Simulation summary

At the DFT-r2SCAN level, HgZr(BO3)2 [R-3] shows a ΔHf of -2.47 eV per atom.
According to r2SCAN+U, Sr2YFe3O8 [P4/mmm] has a largest atomic magnetic moment of 3.83 μ_B, a saturation magnetisation μ_0M_s of 0.00 T and an energy gain of the FM state over the most stable alternative spin configuration of -279 meV per magnetic atom.
According to DFT-HSE06, Cd10GdNaO8S4 [No. 1] has a calculated VBM–CBM gap of 1.60 eV.
At the r2SCAN+rVV10 level, Cl6Cu2Re [No. 14] shows a cell volume per atom of 21.3 Å^3/atom.
According to r2SCAN+rVV10, Ag2AlBSe4 [No. 82] has a ΔHf of -0.41 eV per atom.
At the r2SCAN+U level, CrLiO4Si [No. 91] shows a calculated VBM–CBM gap of 3.69 eV.
According to DFT-r2SCAN, Al3F18KSi2 [No. 164] has a shear elastic modulus of 23 GPa and a Young's modulus of 54 GPa.
According to DFT-r2SCAN, CdPa2O6 [P-31m] (no spin) has a shear elastic modulus of 22.2 GPa and a Young's modulus of 62.2 GPa.
According to r2SCAN+rVV10, AsKSn [No. 164] has a shear elastic modulus of 19 GPa and a Young's modulus of 47 GPa.
At the DFT-r2SCAN level, the (21-31) surface of Zr2IrAl3 [R-3m] shows a surface energy σ of 2.07 J/m2.
According to DFT-r2SCAN, Cd2RuCl6 [C2/m] has a density ρ of 4.08 g cm⁻³, an E_compound − E_competing phases of 26 meV atom⁻¹ and a cohesive energy per atom of 2.90 eV per atom.
According to RPA, on RPBE's structures, the LuSb2Sc (001) surface [No. 123] (sites: 1) has an E_ads(H) from the RPA of 0.89 eV, a RPA adsorption energy of CO of -0.55 eV and an E_ads(H) − E_ads(CO) (RPA) of 1.44 eV.